Calculated properties

With r2SCAN+rVV10, we obtain for TaNb2Bi (P4/nmm) a rigidity modulus of 30 GPa and an E-modulus of 79 GPa.

Calculations on orthorhombic AlHfF7 (Pnma) with DFT (r2SCAN) yield a rigidity modulus of 56 GPa and an E-modulus of 141 GPa.

Calculations on zinc-blende GeC (F-43m) with DFT (r2SCAN) yield a rigidity modulus of 161 GPa and an E-modulus of 375 GPa.

With DFT (r2SCAN), we obtain for tetragonal TiTaReAg (P4/nmm) a rigidity modulus of 94 GPa and an E-modulus of 243 GPa.

Calculations on monoclinic Ag2MgSiO4 (Pc) with r2SCAN+rVV10 yield a rigidity modulus of 24 GPa and an E-modulus of 67 GPa.

Calculations on monoclinic CsBiHf2S6 (C2/m) with r2SCAN+rVV10 yield a rigidity modulus of 14 GPa and an E-modulus of 36 GPa.

With DFT (r2SCAN), we obtain for cubic HfNi3 (Pm-3m) a rigidity modulus of 92 GPa and an E-modulus of 239 GPa.

With DFT (r2SCAN), we obtain for FeCo3Al2 (P4/mmm) a rigidity modulus of 125 GPa and an E-modulus of 307 GPa.

With r2SCAN+rVV10, we obtain for tetragonal GdLu2Al5O12 (I4122) a rigidity modulus of 114 GPa and an E-modulus of 287 GPa.

With DFT (LDA), we obtain for cubic Ra7Ba25O32 (Pm-3m) a rigidity modulus of 38 GPa and an E-modulus of 99 GPa.

With DFT (r2SCAN), we obtain for orthorhombic TiNb3In10 (Amm2) a rigidity modulus of 58 GPa and an E-modulus of 143 GPa.

Calculations on tetragonal Y2Mg11Si (P4/nmm) with DFT (r2SCAN) yield a rigidity modulus of 22 GPa and an E-modulus of 57 GPa.

Calculations on Sr2Th3Hf5N10 (C2/m) with DFT (PBEsol) yield a rigidity modulus of 133 GPa and an E-modulus of 328 GPa.

With DFT (r2SCAN), we obtain for tetragonal Sr12Ge3SiO8 (P42/nmc) a rigidity modulus of 36 GPa and an E-modulus of 89 GPa.

Calculations on Pr4Ni25 (R-3m) with DFT (r2SCAN) yield a rigidity modulus of 64 GPa and an E-modulus of 168 GPa.

With DFT (r2SCAN), we obtain for orthorhombic chromium dioxide (Pbca) a rigidity modulus of 107 GPa and an E-modulus of 277 GPa.

Calculations on cubic Pb3SnTe4 (Pm-3m) with r2SCAN+rVV10 yield a rigidity modulus of 28 GPa and an E-modulus of 70 GPa.

With r2SCAN+rVV10, we obtain for monoclinic CdAl2SnN4 (Pc) a rigidity modulus of 86 GPa and an E-modulus of 222 GPa.

Calculations on rhombohedral PbPtF6 (R-3) with r2SCAN+rVV10 yield a rigidity modulus of 31 GPa and an E-modulus of 79 GPa.

Calculations on rhombohedral NiPt2 (R-3m) with DFT (r2SCAN) yield a rigidity modulus of 80 GPa and an E-modulus of 216 GPa.

With DFT (r2SCAN), we obtain for cubic Pd6PbTe (Fm-3m) a rigidity modulus of 37 GPa and an E-modulus of 101 GPa.

With DFT (r2SCAN), we obtain for monoclinic Cu5Mo4O12 (C2/m) a rigidity modulus of 35 GPa and an E-modulus of 95 GPa.

With r2SCAN+rVV10, we obtain for monoclinic ZnNiP2S6 (P2/m) a rigidity modulus of 23 GPa and an E-modulus of 58 GPa.

With DFT (r2SCAN), we obtain for cubic strontium nitrate (Pa-3) a rigidity modulus of 14 GPa and an E-modulus of 37 GPa. Measurements on Sr(NO3)2 (Pa-3) find a shear modulus of 11.5 GPa (293 K, Hill average of single-crystal elastic constants) and a Young's modulus of 30.9 GPa (293 K, Hill average of single-crystal elastic constants).